According to DFT-r2SCAN, Ba8Au3N (space group C222) has a bulk modulus B_0 of 14 GPa.
According to DFT-r2SCAN, Y2Mn2Ge2C (space group C2/m, No. 12) has a bulk modulus B_0 of 95 GPa.
According to DFT-r2SCAN, Sr3PdZn (space group P21/m) has a bulk modulus B_0 of 22 GPa.
At the DFT-r2SCAN level, NdZnAsO (space group P4/nmm, No. 129) shows a bulk modulus B_0 of 79 GPa.
At the DFT-r2SCAN level, Sc8CS4 (space group R-3m) shows a bulk modulus B_0 of 86 GPa.
According to DFT-r2SCAN, ordered Mg0.75Zn0.25O (space group R-3m, No. 166) has a bulk modulus B_0 of 173 GPa.
At the DFT-r2SCAN level, TiNbPd2 (space group P4/mmm, No. 123) shows a bulk modulus B_0 of 186 GPa.
According to DFT-r2SCAN, Nb4GaSiC2 (space group P-6m2) has a bulk modulus B_0 of 200 GPa.